Calculated properties

formula	case	method	remark	result
splitting of adsorbed CO into adsorbed carbon and oxygen atoms on the (0001) surface of ruthenium already carrying 11.8 oxygen atoms per square nanometer	1.02 nm² cell	RPBE//rev-vdW-DF2	-	E_a from the adsorbed reactant 4.27 eV; reverse activation barrier from the separately adsorbed products 1.80 eV; saddle-point energy with respect to the gaseous reactant 3.06 eV; change in apparent activation energy relative to the clean surface, both measured from the gas phase 2.29 eV
loss of one O atom from adsorbed HCO to the Al/Sc-terminated Al3Sc(111) surface, leaving CH* and O*	-	RPBE//rev-vdW-DF2	-	E_a from the adsorbed reactant 0.29 eV
Br-transfer step from adsorbed Al(CH3)3Br to the Mo(110) surface, Al(CH3)3Br* → Al(CH3)3* + Br*	-	RPBE//rev-vdW-DF2	an adsorbate has partly split; a pose with a barely broken bond is lower; the path may rise further; only an estimate, as no saddle converged; further bonds break past the saddle	E_a from the adsorbed reactant 0.07 eV
cyclo[CH(SiCl)CHCHCHCH]* → cyclo[CH(Si)CHCHCHCH]* + Cl* on Co/Si-terminated CoSi(100)	-	r2SCAN+rVV10//rev-vdW-DF2	the same calculation in rev-vdW-DF2 missed its lab check; the saddle has no imaginary mode on a rigid slab; the saddle is mainly another motion than the bond's breaking; the slab's lower magnetic state isn't used	E_a from the adsorbed reactant 0.57 eV
F transfer from adsorbed SiH3F to the Si/Ti-terminated C54-TiSi2(131) surface (unit cell with a < b < c) to give SiH3* and F*	-	RPBE//rev-vdW-DF2	-	E_a from the adsorbed reactant 0.30 eV; saddle-point energy with respect to the gaseous reactant -0.33 eV
dissociation of CH3CH2CH2C* into CH3CH2CHC* and H* on Si-terminated hexagonal MoSi2(10-11)	-	rev-vdW-DF2	this method missed its lab check	E_a from the adsorbed reactant 0.36 eV
the reaction chain-C6* → CCCC* + C2* on Rh(211)	chain-C6: a chain of bare carbon atoms	RPBE//rev-vdW-DF2	-	E_a from the adsorbed reactant 0.99 eV
reaction Al(CH3)3* → Al(CH3)2* + CH3* on Al-terminated θ-CuAl2(001) precovered with 2.2 hfac per nm²	1.83 nm² cell, hfac: hexafluoroacetylacetonate	optB88-vdW//rev-vdW-DF2	the same calculation in rev-vdW-DF2 missed its lab check on clean surfaces' barriers; the layer rearranges into a lower form than its reference; the surface itself rearranges; counts from the reactant's rearranged layer; the search may have missed a lower arrangement of the layer	E_a from the adsorbed reactant 0.53 eV
N(CH3)3* → CH3N(CH2)CH3* + H* on the Al-terminated Al3Ta(110) surface	-	rev-vdW-DF2	this method missed its lab check	E_a from the adsorbed reactant 1.51 eV; saddle-point energy with respect to the gaseous reactant 0.42 eV
dissociation of adsorbed AlHBr2 into adsorbed AlBr2 and an adsorbed H atom on Al-terminated γ-TiAl(110)	-	RPBE//rev-vdW-DF2	-	E_a from the adsorbed reactant 0.22 eV; saddle-point energy with respect to the gaseous reactant -1.22 eV
the reaction Mo(NH2)Cl5* → Mo(NH)Cl5* + H* on Mo/N-terminated β-Mo2N(001)	-	rev-vdW-DF2	this method missed its lab check	E_a from the adsorbed reactant 1.32 eV
the reaction CH3C(CH)CH2* → CH3C(CH)CH* + H* on Si-terminated Mo3Si(110)	-	r2SCAN+rVV10//rev-vdW-DF2	the same calculation in rev-vdW-DF2 missed its lab check	E_a from the adsorbed reactant 0.63 eV